Simulation summary

HISS predicts that Fe7Pd (R-3m) has a magnetization M of 2.7 μB per atom.

PBEsol+SOC predicts that layered perovskite Sr2VO4 has a magnetization M of 0.1 μB per atom.

DFT (LDA) gives Cr2FeIr9 (P-3m1) a magnetization M of 0.3 μB per atom.

DFT (r2SCAN) predicts that hexagonal NiCu (No. 187) (using the PdCu cell parameters) has a magnetization M of 0.3 μB per atom.